| formula | system | functional | remark | O 1s binding energy (referenced to the vacuum level of the adsorbate-free surface, calibrated to one measured line) [eV] | binding energy offset of the oxygen 1s photoemission peak from the substrate's own peak [eV] |
|---|---|---|---|---|---|
| hydroxylated monoclinic HfO₂(-111) surface (2.3 terminal OH/nm², 2.3 bridging OH/nm²) | surface O atom (bonded to Hf, and to W of the adsorbate; accepting an H bond from O; level with the adsorbate-free surface's top heavy atom) beside the adsorbed product of the step O-H* + W(NtBu)2(NMe2)2 → O-W(NtBu)2(NMe2)* + HNMe2, 0.76 nm⁻² coverage | HSE06 ΔSCF on r²SCAN+rVV10 geometries | its lab check passed, but had no case like this; the product may have lower forms | 535.32 | 0.13 |